bare cubic TaN(100), recoil ejection of N from the surface, kick along the outward normal to the N atom, which has 5 N-Ta bonds to the surface and is outermost, 0.77 nm² cell at 0 K, one trajectory after a recoil of 7.99 eV | r2SCAN molecular dynamics | instantaneous restoring force experienced by N at time 5.21 fs: 2.37 eV/Å | instantaneous restoring force experienced by N at time 10.87 fs: 4.18 eV/Å | instantaneous restoring force experienced by N at time 16.46 fs: 4.68 eV/Å | instantaneous restoring force experienced by N at time 25.55 fs: 2.54 eV/Å | instantaneous restoring force experienced by N at time 38.98 fs: 0.84 eV/Å | instantaneous restoring force experienced by N at time 55.73 fs: 0.30 eV/Å